{"formula": "N_O with added F near the a-Al2O3/a-InGaZnO4 interface", "case": "0.2 Å into the amorphous InGaZnO4 from interface 1", "xc": "r²SCAN", "remark": "one site in one model; shallow levels aren't counted; includes a wider rearrangement of the stack; its depth differs with its charge", "lowest-formation-energy charge state with the Fermi level at the valence band edge of amorphous InGaZnO4 [e]": 4, "thermodynamically stable charge state for EF at the a-InGaZnO4 CBM [e]": -1}